Computed values

- VAs2 in #140, (1 0 1) face: r2SCAN meta-GGA work function Φ 4.69 eV
- ThY2RbO2N2 in #166, (0001) face: r2SCAN+rVV10 work function Φ 2.56 eV
- BaTa10C9 in P4/mmm, (001) surface: r2SCAN meta-GGA work function Φ 2.15 eV
- Pt2Pd2Co in #166, (01-15) face: r2SCAN meta-GGA work function Φ 5.26 eV
- SrCu2Si2 in I4/mmm, (112) surface: r2SCAN meta-GGA work function Φ 3.86 eV
- AlRe5WV3 in #139, (1 1 6) face: r2SCAN meta-GGA work function Φ 4.44 eV
- Al2Fe3Si4 in #63, (1 1 4) face, treated as non-magnetic: r2SCAN meta-GGA work function Φ 4.71 eV
- Mn3Cu in P4/nmm, (110) surface: r2SCAN meta-GGA work function Φ 4.46 eV
- antiperovskite ZnNi3N, (3 1 0) face, treated as non-magnetic: DFT (PBEsol) work function Φ 4.84 eV
- ZrHf2YN4 in #194, (0001) face: r2SCAN meta-GGA work function Φ 3.55 eV
- ZrYAsS in #129, (1 1 0) face: r2SCAN meta-GGA work function Φ 3.08 eV
- Ir4Zr3 in #148, (3-2-12) face: r2SCAN meta-GGA work function Φ 4.23 eV
- Sn2NiLa in #63, (1 1 1) face, treated as non-magnetic: r2SCAN meta-GGA work function Φ 4.01 eV
- CuNiAs2 in #164, (20-21) face, treated as non-magnetic: r2SCAN meta-GGA work function Φ 4.91 eV
- L12 Al3Hf, (1 1 1) face: DFT (PBEsol) work function Φ 4.42 eV
- OsRuLaSi2 in #129, (1 0 1) face: r2SCAN meta-GGA work function Φ 3.27 eV
- Hg2Au2Pd4Sb in #65, (0 1 0) face: r2SCAN meta-GGA work function Φ 4.58 eV
- SnRh3Ge2 in #191, (0001) face: DFT-LDA work function Φ 4.78 eV
- Pd2RbSb2 in #12, (0 0 1) face: r2SCAN+rVV10 work function Φ 1.52 eV
- half-Heusler CoNbSb in #216, (1 1 0) face: r2SCAN meta-GGA work function Φ 4.30 eV
- CuFeTiSb in #216, (1 1 0) face: r2SCAN meta-GGA work function Φ 4.38 eV
- Ga6PtK in #123, (2 0 1) face: DFT (PBEsol) work function Φ 3.53 eV
- PdMgSr in #62, (0 0 1) face: r2SCAN meta-GGA work function Φ 2.53 eV
- Zr5Pt2In4 in Pnma, (210) surface: r2SCAN meta-GGA work function Φ 4.00 eV